Computed values

Hg2AuAg3O8 (space group P-1) by optB88-vdW → CBM effective mass 2.67 mₑ
K2TeI2Br2 (space group Pmmn) by DFT-PBEsol → CBM effective mass 0.51 mₑ
hexagonal SrNiO3 (space group P63/mmc) by DFT-r2SCAN → CBM effective mass 1.37 mₑ
PbSr2B3P3O15 (space group C2), +2% [100] uniaxial strain by DFT-PBEsol (remark: doubtful) → CBM effective mass 2.63 mₑ
C6H4INO2 (space group P-1), under 1.5 GPa by rVV10 → CBM effective mass 2.71 mₑ
C2H6N10O2 (space group P-1) by r2SCAN+D3(BJ) (remark: doubtful: two programs disagree under rVV10) → CBM effective mass 4.51 mₑ
elemental bromine (Br) (space group Cmce), under 4 GPa by r2SCAN+rVV10 → CBM effective mass 3.10 mₑ
Y2H2BrI3 (space group P-3m1), P-3m1 configuration, 20% heteroatomic pairs by GLLB-SC → CBM effective mass 0.88 mₑ